compound  case  method  remark  result
α-alumina  C substitutional on O adjacent to a Ge substitutional on Al (CO–GeAl), charge +1, spin 1, about C1 symmetry, nucleus: Al with 5 O at 1.79 to 1.99 Å and 1 C at 2.19 Å, 2.19 Å from the atom with the most spin  PBEsol on HSE06 geometries  the sign means little, as η is near 1  aluminum-27 nuclear quadrupole coupling eQV_zz/h 4.00 MHz
wurtzite aluminum nitride  O substitutional on N adjacent to a Ti substitutional on Al (ON–TiAl), charge +1, spin 1/2, about Cs symmetry, nucleus: Al with 3 N at 1.85 to 1.88 Å and 1 O at 1.93 Å, 3.08 Å from the atom with the most spin  PBEsol on HSE06 geometries  -  aluminum-27 nuclear quadrupole coupling eQV_zz/h 14.5 MHz; atomic spin population (Voronoi partitioning) 0.006 electrons